DFT results

- MnCO3 [P2/c]: r2SCAN (remark: not the ground state) computed widest band gap in the vicinity of the Fermi level 2.908 eV, computed occupied-unoccupied gap 2.908 eV
- NiAl₇ [#225], neutral vacancy on the aluminum sublattice (next to 12 Al), 64 atoms per supercell: r2SCAN+rVV10 (remark: doubtful) N(E) within ~0.4 eV of E_F 0.438 states/eV per atom
- Al5P2Sb3 [R3m], (11-20) surface, 8.3 Å film: HSE06 computed minimum vertical band gap 1.721 eV
- Y5Sc3 [P4mm], neutral Sc vacancy (next to 4 Sc and 8 Y), 32-atom cell: HSE06 N(E) within ~0.4 eV of E_F 1.442 states/eV per atom
- TiAuZnGa [#2]: HSE06 computed band gap 0.0 eV
- ordered RbCl₀.₇₅Br₀.₂₅ [#139], potassium atom occupying a rubidium lattice site (next to 2 Br and 4 Cl), 1 of 16 replaced: PBEsol substitutional energy 0.0 eV
- BaLaS₂F (100) surface [#129], 4.2 Å slab: HSEsol EA 2.9 eV
- Co₄CuGa₅ [#123]: r2SCAN V/N 12 Å³/atom
- InAl₅As₅Sb [#6], neutral antisite arsenic on the aluminum sublattice (site 5 of 5), 24 atoms per supercell: HSE06 computed widest band gap in the vicinity of the Fermi level 0.571 eV, computed occupied-unoccupied gap 0.571 eV
- FePt3Ni4 [Immm], (010) surface, 3.7 Å film: SevenNet-0 (machine-learned potential) surface energy σ 1.8 J m⁻²
- V₂MoMn [#123]: r2SCAN unit-cell parameter a 4.185 Å, c 2.975 Å
- BaSi2 [P6/mmm], (10-11) surface, 17.3 Å film: r2SCAN computed band gap 0.0 eV; vs measured: bulk BaSi2 (phase not stated): band gap = 1.3 eV (approximate value)
- ScRhCuAl [F-43m], (110) surface, 8.7 Å film: PBEsol surface energy σ 1.5 J m⁻²
- Cd3Zn2S5 [Imm2], (100) surface, 7.9 Å film: PBEsol surface energy σ 0.4 J m⁻²
- HfWTi₂O₈ [#5], neutral interstitial hafnium, 36 atoms per supercell: r2SCAN maximum change in position of a host atom 0.580 Å
- PtCuAl, (110) film, about 8 Å thick, with Co for the outermost Cu: r2SCAN N(E) within ~0.2 eV of E_F 0.453 states/eV per atom, spin polarisation of the electronic states near the Fermi level -30.44 %, max. atomic spin moment m_s 2.086 μB
- Cr3Si-type V₃Pt, zirconium atom occupying a vanadium lattice site, 1 of 24 replaced: HSE06 N(E) within ~0.4 eV of E_F 0.746 states/eV per atom
- Fe₃GaAl₂ (110) surface [#123], 8.1 Å slab: PBEsol+DMFT largest lasting magnetic moment of any d shell in the paramagnetic regime 1.731 μB, maximum short-time (τ = 0) d-shell moment 2.236 μB, quasiparticle mass renormalisation 3.206
- UAg₂Tl₂Se₄ (010) surface [#12], 4.2 Å slab: BEEF-vdW (remark: doubtful: it includes the strain energy of another functional's geometry) surface energy σ 0.4 J m⁻²
- hexagonal tungsten carbide, titanium atom occupying a tungsten lattice site, 1 of 18 replaced: HSE06 N(E) within ~0.4 eV of E_F 0.182 states/eV per atom
- Ti₂CSi MAX phase, tin atom occupying a silicon lattice site, 1 of 8 replaced: r2SCAN N(E) within ~0.4 eV of E_F 0.372 states/eV per atom
- Fe3Ge [Pm-3m], Ni substituting for Ge, 1 in 8: SOGGA (remark: doubtful: it includes the strain energy of another functional's geometry) substitutional energy 0.1 eV
- SrCuGe [#194], neutral vacancy on the germanium sublattice, 24 atoms per supercell: PBEsol N(E) within ~0.4 eV of E_F 0.601 states/eV per atom
- HfZrVS₆ [#146], 2D slab, 2 layers thick: HSE06+D3(BJ) IP 6.7 eV